- Ca2YMgS4 in P2/m: DFT-r2SCAN elastic constant (C46) 14.0 GPa
- PdPtAgAu in R3m: DFT-r2SCAN elastic constant (C11) 270 GPa, elastic constant (C12) 144 GPa, elastic constant (C13) 122 GPa, elastic constant (C33) 251 GPa, elastic constant (C44) 30.6 GPa, elastic constant (C14) -7.4 GPa